KAs4O6(N3) (space group P6/mmm) | r2SCAN+rVV10 | K quadrupolar asymmetry parameter ηQ: 0.00 | nuclear quadrupole coupling constant of potassium-39: 1.62 MHz
ScKO2 (space group #166) | r2SCAN+rVV10 | K quadrupolar asymmetry parameter ηQ: 0.00 | nuclear quadrupole coupling constant of potassium-39: 9.28 MHz
Cs2KO3N (space group #108) | r2SCAN+rVV10 | K quadrupolar asymmetry parameter ηQ: 0.00 | nuclear quadrupole coupling constant of potassium-39: 13.51 MHz
NbKO2 (space group #194) | r2SCAN+rVV10 | K quadrupolar asymmetry parameter ηQ: 0.00 | nuclear quadrupole coupling constant of potassium-39: 11.59 MHz